First-principles data

In2CoNiSb2 (space group R3m), biaxial ε_∥ = +1%, (10-10) plane
functional: DFT-LDA
density of states within about 0.2 eV of the Fermi level: 0.410 states/eV per atom

V4WRu (space group Cmmm), (001) in-plane biaxial strain of -3%, no out-of-plane cell relaxation
functional: HSE
density of states within about 0.2 eV of the Fermi level: 0.359 states/eV per atom
energy relative to the unstrained cell: 47.83 meV/atom
mean in-plane stress, positive in tension: -20.43 GPa

Ti2Zn (space group P-62m), keeping the Ti2Al lattice
functional: HSEsol
density of states within about 0.2 eV of the Fermi level: 0.897 states/eV per atom

Si3C (space group P63mc)
functional: HSE
density of states within about 0.2 eV of the Fermi level: 0.097 states/eV per atom

Sc2SbSe (space group R-3m)
functional: SCAN
density of states within about 0.2 eV of the Fermi level: 0.473 states/eV per atom
mean Fermi velocity: 5.024 10⁵ m/s

platinum (Pt)
functional: r²SCAN
density of states within about 0.2 eV of the Fermi level: 1.753 states/eV per atom
mean Fermi velocity: 4.301 10⁵ m/s
Drude plasma energy (mean over directions): 8.857 eV
resistivity times mean free path, ρλ (mean over directions): 3.589 10⁻¹⁶ Ω m²
expt.: plasma energy 5.1 eV

Rh2Ni4In2BC (space group I4/mmm)
functional: r²SCAN
density of states within about 0.2 eV of the Fermi level: 0.661 states/eV per atom

dititanium nitride (Ti2N) (space group R-3m)
functional: r²SCAN
density of states within about 0.2 eV of the Fermi level: 0.805 states/eV per atom
mean Fermi velocity: 3.091 10⁵ m/s

Ti2InAl3 (space group Cmmm)
functional: r²SCAN
density of states within about 0.2 eV of the Fermi level: 0.408 states/eV per atom
Drude plasma energy (mean over directions): 3.849 eV
resistivity times mean free path, ρλ (mean over directions): 18.38 10⁻¹⁶ Ω m²

SrAlF6 (space group Fm-3m), keeping the CaAlF6 lattice
functional: HSEsol
density of states within about 0.2 eV of the Fermi level: 1.267 states/eV per atom

TiNi2Si2 (space group I4/mmm)
functional: r²SCAN
density of states within about 0.2 eV of the Fermi level: 0.731 states/eV per atom

Ni2CuIn (space group P4/mmm)
functional: HSE
density of states within about 0.2 eV of the Fermi level: 0.236 states/eV per atom
mean Fermi velocity: 6.702 10⁵ m/s

Sr2PdCu (space group R3m), biaxial ε_∥ = -2%, (11-20) plane
functional: AM05
density of states within about 0.2 eV of the Fermi level: 0.655 states/eV per atom
mean Fermi velocity: 4.641 10⁵ m/s

Zr2Nb2CN3 (space group Cmmm)
functional: SCAN
density of states within about 0.2 eV of the Fermi level: 0.330 states/eV per atom

AuGaSn (space group F-43m)
functional: r2SCAN+rVV10
density of states within about 0.2 eV of the Fermi level: 0.305 states/eV per atom
mean Fermi velocity: 11.27 10⁵ m/s
Drude plasma energy (mean over directions): 6.994 eV
resistivity times mean free path, ρλ (mean over directions): 12.20 10⁻¹⁶ Ω m²

YZr2Ni2 (space group I4/mmm)
functional: r²SCAN
density of states within about 0.2 eV of the Fermi level: 0.745 states/eV per atom

TaRu5 (space group P4/mmm), keeping the TaCu5 lattice
functional: r2SCAN+SOC
density of states within about 0.2 eV of the Fermi level: 1.012 states/eV per atom

Sr2NiAuP2 (space group P-6m2)
functional: HISS
density of states within about 0.2 eV of the Fermi level: 0.175 states/eV per atom
shear modulus (Hill average): 22.58 GPa
Young's modulus (Hill average): 61.81 GPa
elastic constant C11: 125.2 GPa
elastic constant C12: 108.1 GPa
elastic constant C13: 36.70 GPa

KRhF6 (space group R-3)
functional: WC
density of states within about 0.2 eV of the Fermi level: 0.826 states/eV per atom
spin polarisation near the Fermi level: -99.99 %
largest spin moment on one atom: 1.190 μB

Ta3Rh (space group Fm-3m)
functional: GGA-PBEsol
density of states within about 0.2 eV of the Fermi level: 0.534 states/eV per atom
mean Fermi velocity: 3.451 10⁵ m/s

SrLaAu2P2 (space group P-3m1), uniaxial [11-20] strain of -2.4%
functional: optB88-vdW
density of states within about 0.2 eV of the Fermi level: 0.365 states/eV per atom

Hf2GaGe3 (space group R-3m)
functional: v2-sregTM
density of states within about 0.2 eV of the Fermi level: 0.626 states/eV per atom

HfNiSi4 (space group R-3m)
functional: HSE12s
remark: doubtful: the average over energy may be far from the value at the Fermi level itself, and can even change the other way
density of states within about 0.2 eV of the Fermi level: 0.275 states/eV per atom

BaFe2PAs (space group I4mm), uniaxial [100] strain of -1.5%
functional: GGA-PBEsol
density of states within about 0.2 eV of the Fermi level: 0.603 states/eV per atom
energy relative to the unstrained cell: 1.759 meV/atom
uniaxial stress, positive in tension: -2.058 GPa